{"compound": "CuCl bulk phase", "space_group": "F-43m", "system": "etch reaction CuCl(s) + 2 PEt3(g) → CuCl(PEt3)2(g)", "method": "r2SCAN+rVV10", "overall reaction energy per atom removed [eV]": -1.12}
{"compound": "TaN", "space_group": "No. 187", "system": "P_i defect, P on the N site with the host atom pushed off it, p(PH3) = p(H2) = 1 bar, assuming no compound formation", "method": "PBEsol on rescaled r2SCAN geometries", "remark": "not checked against measurements; the small cell strains the interstitial, raising its energy", "log10 of the solubility in P atoms per host atom (100 °C)": -94.6, "log10 of the solubility in P atoms per host atom (400 °C)": -52.1, "log10 of the solubility in P atoms per host atom (800 °C)": -32.3}
{"compound": "Ir(CH2CHCH2)3 on CH3C/Ir(111) at a precoverage of 5.0 CH3C/nm²", "system": "slab area 1.61 × 10⁻¹⁴ cm² per cell", "method": "optB88-vdW//rev-vdW-DF2", "remark": "the same calculation in rev-vdW-DF2 missed its lab check on clean surfaces; it binds differently on the clean surface", "change in adsorption energy from the clean surface (positive if weaker) [eV]": 0.64}
{"compound": "O vacancy near the amorphous SiO2/β-Ga2O3(-201) interface", "system": "3.0 Å from interface 2 on the β-Ga2O3 side, 4-fold Ga-coordinated site", "method": "hybrid DFT (HSE06)", "remark": "one site in one model", "net spin moment (charge state +2) [μB]": 0.00, "shortest distance across the vacancy, Ga-Ga (charge state +2) [Å]": 3.26}
{"compound": "amorphous SiO2 with one OH group to six Si, containing one interstitial Ga atom", "system": "EF = (E_VBM + E_CBM)/2", "method": "DD-PBE0 on r2SCAN geometries", "remark": "not checked against measurements; the glass is a bond-switching model", "most stable charge state [e]": 1}
{"compound": "alpha-Al2O3", "system": "nearest-neighbor Y_Al–Y_Al pair, charge +1, spin 1/2, about C1 symmetry, nucleus: Y with 9 O at 2.03 to 2.88 Å, part of the defect, 2.51 Å from the atom with the most spin", "method": "PBEsol on HSE06 geometries", "net spin on the atom (in its Voronoi cell) [electrons]": -0.002}
{"compound": "reconstructed bare monoclinic HfO2(001), then sulfur-substituted (S for O, 8.5 per 100 Å²)", "system": "recoil ejection of HfS4 from the surface, E_kick = 17.59 eV away from the surface along its normal, on HfS4 as a whole incl. bridging ligands, single run, 2 Hf-O and 7 S-Hf anchoring bonds, Hf 1.38 Å below the topmost atom, 1.06 nm² cell, 0 K", "method": "r2SCAN molecular dynamics", "gain in potential energy (at 16.07 fs) [eV]": 2.78, "gain in potential energy (at 35.16 fs) [eV]": 5.48, "gain in potential energy (at 57.25 fs) [eV]": 5.88, "gain in potential energy (at 86.79 fs) [eV]": 8.54, "gain in potential energy (at 119.79 fs) [eV]": 9.84, "gain in potential energy (at 140.79 fs) [eV]": 10.95}
{"compound": "CoSi", "space_group": "No. 198", "system": "random distribution of interstitial oxygen, 6.2 for every 100 sites of the host lattice, starting from ferromagnetic order, stationary atoms, mean over transport directions", "method": "LDA + Kubo-Greenwood on PBEsol geometries", "remark": "not checked against measurements; unreliable and perhaps mostly an artifact, as the method gives even the perfect crystal a sizable resistivity; the host has few or slow carriers, so it may be off severalfold", "residual resistivity of one spin channel alone (spin parallel to the starting moments) [μΩ cm]": 840, "residual resistivity of one spin channel alone (spin antiparallel to the starting moments) [μΩ cm]": 840}
{"compound": "otherwise clean GaAs(111)B-2×2", "system": "reaction C2H5* → H* + C2H4(g) (β-hydride elimination; the group's β H atom goes to a surface As atom that is bonded to its site) at two atoms of one trimer (As-C2H5 and bare As), slab model with a 1.66 nm² lateral cell", "method": "rev-vdW-DF2//r2SCAN+rVV10", "remark": "not checked against measurements; other bonds change too; the surface rearranged as it relaxed", "reaction energy (to the separated products) [eV]": 1.02, "reaction energy (to the adsorbed products, before desorption) [eV]": 0.81, "desorption energy of the gaseous product [eV]": 0.22}
{"compound": "F-43m CdTe containing 4.5×10²⁰ cm⁻³ of N_Te defects (3.12% of Te sites)", "system": "without spin-orbit coupling, r2SCAN+rVV10 cell size and shape kept as before doping, periodically spaced neutral dopants", "method": "LAK on r2SCAN geometries", "remark": "not checked against measurements", "number of free holes per dopant": 1}
{"compound": "monoclinic ZrO2", "space_group": "No. 14", "system": "Rh_Zr defect, charge -2, spin 1/2, about C1 symmetry, nucleus: O with 2 Zr at 2.00 to 2.11 Å and 1 Rh at 2.15 Å, 2.15 Å from the atom with the most spin", "method": "hybrid DFT (HSE06)", "remark": "this charge is never the stable one", "principal ¹⁷O hyperfine value (smallest in size) [MHz]": -22.2, "principal ¹⁷O hyperfine value (middle in size) [MHz]": -22.3, "principal ¹⁷O hyperfine value (largest in size) [MHz]": -30.0, "core-polarization part of the isotropic ¹⁷O hyperfine coupling [MHz]": 1.26}
{"compound": "amorphous indium gallium zinc oxide with an atomic ratio of In:Ga:Zn = 1:3:6", "system": "Ga atom (bonded to 5 O; 3.02 Å from the defect) at an O vacancy holding two H (charge 0; as two H on metals; the missing O was bonded to 3 In and 1 Zn; nearest metals Zn at 2.3 Å, In at 2.3 Å, In at 2.4 Å, In at 2.5 Å and In at 3.0 Å)", "method": "HSE06 on r2SCAN geometries", "remark": "such values missed their lab check; a learned potential made the glass", "quadrupole coupling C_Q of ⁷¹Ga [MHz]": -19.3}
{"compound": "Sc–N bond breaking in ScCl2(H2O)-NHSc(OH)2(H2O) (ScN model cluster) by H2O2(aq) with its O–O bond retained", "system": "3 additional explicit water molecules, 1 M etchant, pathway in which the metal first binds the incoming group", "method": "ωB97M-V/SMD//B3LYP-D4", "remark": "this method missed its lab check; no saddle was found, so a constrained structure stands in for it; includes the metal's uptake of water; the metal may hold too few waters; forms with a further bridge, which can be much lower, were left out", "Gibbs energy of the third transition state relative to the separated reactants (Sc-N breaks, 25 °C) [kJ/mol]": -51.7}
{"compound": "amorphous Ga-Zn oxide (Ga:Zn = 1:1)", "system": "O atom (bonded to 2 Ga and 1 Zn; 3.87 Å from the defect) at an O vacancy holding one H (charge -1; as H on metal; the missing O was bonded to 2 Ga and 2 Zn; nearest metals Ga at 1.1 Å, Ga at 1.7 Å, Zn at 2.3 Å, Zn at 2.4 Å and Zn at 3.5 Å)", "method": "DFT (r2SCAN)", "remark": "such values missed their lab check; a learned potential made the glass; metals trap two of the electrons", "quadrupole coupling C_Q of ¹⁷O [MHz]": 5.24, "field-gradient asymmetry η": 0.58}
{"compound": "BCl3 on clean RuO2(110)", "system": "not dissociated, surface concentration 0.85E14 cm-2", "method": "r2SCAN+rVV10", "remark": "the slab's magnetism is unchecked; the slab's magnetism is probably much exaggerated; at best metastable, as a reacted form is lower in r2SCAN+rVV10", "net Bader charge on the adsorbate [e]": 0.33, "work function change on adsorption [eV]": 0.24, "magnitude of the adsorbate's Hirshfeld spin moment [μB]": 0.01}
{"compound": "protolytic elimination of HF from SiCl3F + HCl to form SiCl4 in the gas phase", "method": "transition-state theory with Eckart tunneling on PBE0-D3(BJ)//ωB97X-D3(BJ)", "remark": "the same calculation in ωB97M-V missed its lab check on rates", "log10 of the rate constant in cm³ molecule⁻¹ s⁻¹ (100 °C, high-pressure limit)": -36.0, "log10 of the rate constant in cm³ molecule⁻¹ s⁻¹ (200 °C, high-pressure limit)": -31.2, "log10 of the rate constant in cm³ molecule⁻¹ s⁻¹ (300 °C, high-pressure limit)": -28.0, "log10 of the rate constant in cm³ molecule⁻¹ s⁻¹ (400 °C, high-pressure limit)": -25.7}
{"compound": "O vacancy plus 2 H near the a-HfO2/a-SiO2 heterointerface, model 2", "system": "1.0 Å deep in a-HfO2, measured from interface 1", "method": "DFT (r2SCAN)", "remark": "one site in one model; a metastable level in HSE06; the passivant doesn't stay bonded at the defect; a nearby site is lower; a lower state of another sort isn't counted; the same calculation in HSE06 missed its lab check", "transition level above valence band of amorphous HfO2 (+4/+3) [eV]": 3.28}
{"compound": "4H-SiC(000-1) with one F on each top C atom", "system": "etch step F(g) → F (on its neighbour Si), with the surface's C-Si parted (the first reaction of F• near the C-Si back bond of (*Si)3CF), periodic surface cell, 0.98 nm² in area", "method": "HSE06-D3(BJ)//r2SCAN+rVV10 with a CCSD(T) cluster correction", "remark": "this method missed its lab check on barriers; another bond may react more easily; on the hexagonally stacked one of this polytype's two terraces; semilocal DFT tends to lower or remove radicals' barriers", "activation barrier (from the adsorbed state) [eV]": 0.22, "transition-state energy (relative to the separated reactants) [eV]": 0.21}
{"compound": "a shorted capacitor of polar (Pca21) ZrO2 (111) between Ru(0001) electrodes", "system": "6 cation planes thick, hcp Ru strained to fit the film, abrupt single-domain model, polarization counted from cubic fluorite, with 1 O added for each outermost cation at its top interface, polarized toward the top interface, at the interface that the polarization points toward", "method": "r2SCAN+rVV10", "remark": "not checked against measurements", "distance from the film's outermost cations to the electrode's first plane [Å]": 3.41, "buckling of the electrode's first plane [Å]": 0.24, "Bader charge of the nearer half of the electrode [e/nm²]": 6.76, "mean Bader charge of the film's outermost O [e]": -1.14, "greatest height of the film's O beyond its outermost cations [Å]": 2.20}
{"compound": "bare Ru(0001)", "system": "I atom (bonded to Ti, and to Ru of the surface; one of 2 alike) of intact adsorbed TiI4, coverage 0.99 per nm²", "method": "RPBE ΔSCF on r2SCAN+rVV10 geometries", "remark": "not checked against measurements; partly dissociated, with a bond stretched by over 18%; at best metastable, as a reacted form is lower", "core-level I 3d5/2 binding-energy shift (relative to I bonded to Ti in gaseous titanium tetraiodide, after adding the adsorbate-free surface's work function) [eV]": -1.53}
{"compound": "InAlP2", "space_group": "No. 115", "system": "Ni_i defect", "method": "DFT (r2SCAN)", "distance from the Ni atom to its nearest neighbour, P (charge +2) [Å]": 2.31}
{"compound": "amorphous La2Si2O7", "system": "reaction La-O + H2 → La-H + H-O of one molecule with one La-O bond, at one 2.43 Å bond picked as typical, with the attacked La bonded to 8 O, and the leaving O to 1 Si and 2 La at angles of 108° and 157° to the bond", "method": "r2SCAN+rVV10", "remark": "a learned potential made the glass; other bonds change too; rough, as the saddle's unstable mode wasn't resolved; the attacked bond doesn't fully break", "zero-point correction to the transition-state energy (relative to the free gas and the empty glass) [eV]": 0.16}
{"compound": "bare (110)-oriented molybdenum surface", "system": "ordered monolayer of the alcohol C4H10O (R-OH → RO* + ½ H2, R = butyl), 4.09 molecules/nm², 2 per cell", "method": "optB88-vdW on rev-vdW-DF2 geometries", "remark": "not checked against measurements", "reaction energy per molecule (from the uncoated surface and the gas, negative if favourable) [eV]": -2.12}
{"compound": "amorphous Ga-Zn-O with Ga:Zn = 2:1", "system": "O atom (bonded to 2 Ga and 1 Zn; 2.55 Å from the defect) at an O vacancy (charge +2; the missing O was bonded to 3 Ga and 1 Zn; nearest metals Ga at 2.4 Å, Ga at 2.4 Å, Ga at 2.5 Å, Zn at 2.7 Å and Zn at 3.0 Å)", "method": "DFT (r2SCAN)", "remark": "such values missed their lab check; a learned potential made the glass; includes a lasting rearrangement of the glass; the sign means little, as η is near 1", "quadrupole coupling C_Q of ¹⁷O [MHz]": -5.67, "field-gradient asymmetry η": 0.93}